First-principles data

Calculations on CuZn6AlTe2S6 [Cm] with r²SCAN yield a formation energy of -0.81 eV/atom.
With HSEsol, we obtain for Tl2GeO3 [C2/c] a formation energy of -1.21 eV/atom.
Calculations on RuOsSi2 [P21] with r²SCAN yield a formation energy of -0.52 eV/atom.
Calculations on Zr6GeSi [Amm2] with r²SCAN yield a formation energy of -0.55 eV/atom.